rev-vdW-DF2//r2SCAN+rVV10 run on bare Cu(100) surface, reaction Ru(tmm)(CO)3 → Ru(tmm)(CO)2* + CO* (Ru(tmm)(CO)3 = tricarbonyl(trimethylenemethane)ruthenium) at a full inhibitor layer of aniline (bound by aniline → C6H6N* + ½ H2; 3.9 per nm²), 1.01 nm² cell (remark: not checked against measurements; a surface atom is drawn up, over an unknown barrier) finished: reaction energy (from the separated reactants to the adsorbed products) = 1.91 eV
r2SCAN+rVV10 run on bare TiN(100), reaction 2 PC6H6O3* → PC6H6O2* + PC6H5O3* + HO* at a full inhibitor layer of phenylphosphonic acid (bound by PhPO3H2 → PC6H6O3* + ½ H2; 4.5 per nm²), 1.78 nm² cell (remark: this method missed its lab check on layers' densities and losses; other bonds change too; the products may lie far above their lowest places) finished: reaction energy (to the adsorbed products) = 1.54 eV
ωB97M-V//r2SCAN+rVV10 run on amorphous Al2O3 with 7.2×10¹⁴ OH/cm², reaction [C6H5N]H* + ZnEt2 → [C6H5N]ZnEt* + C2H6 (ZnEt2 = diethylzinc) at a full inhibitor layer of aniline (bound by aniline + OH* → C6H6N* + H2O; 4.5 per nm²), less one molecule per cell,, 1.11 nm² cell (remark: not checked against measurements; one patch of a glass that a learned potential made; the slab has a lower form) finished: reaction energy (from the separated reactants to the adsorbed products) = -1.10 eV
r2SCAN+rVV10 run on bare TiC(100), reaction RuCp2 → Ru(C5H5)* + C5H5* (RuCp2 = bis(cyclopentadienyl)ruthenium), 1.21 nm² cell (remark: not checked against measurements; the path was followed in a higher electronic state) finished: reaction energy (from the separated reactants to the adsorbed products, with the surface annealed) = -0.54 eV